DFT results

r²SCAN run on β-Ga2O3, vacant O site complexed with Ge replacing Ga finished: (−1/+1) CTL above the VBM = 3.29 eV
r²SCAN with HSE06 band edges run on AgAlGe2O6 (C2/c), Mn on Al's site, in equilibrium with the phases into which the crystal would decompose (remark: further charges may be stable) finished: formation energy E_f of the defect with charge +1 for a Fermi level at the top of the valence band = 0.73 eV
r²SCAN+rVV10 and r²SCAN run on SiSe2 (P21/c) finished: m* (hole polaron) = 1.7 m0
r²SCAN with HSE06 band edges run on Sr2TeF2 (I4/mmm), native Sr interstitial, at the chemical potential limit most favorable to the defect (remark: further charges may be stable) finished: formation energy E_f of the defect with charge +2 for a Fermi level at the top of the valence band = 0.99 eV